r²SCAN+rVV10 run on bare Ta(110), surface Ta atom (bonded to 10 Ta, and to 2 F and S of the adsorbate; 0.1 Å above the adsorbate-free surface's top heavy atom) beside reacted SF6 (split into FS (on Ta) and 5 × F (on Ta)), coverage 0.81 per nm² (remark: other products may be lower) finished: d_min(Ta–Ta) = 2.83 angstrom, longest Ta–Ta bond = 3.44 angstrom, d_min(Ta_surf–F_ads) = 2.26 angstrom, d_max(Ta–F) to the adsorbate = 2.27 angstrom, bond length between surface Ta and adsorbate S = 2.66 angstrom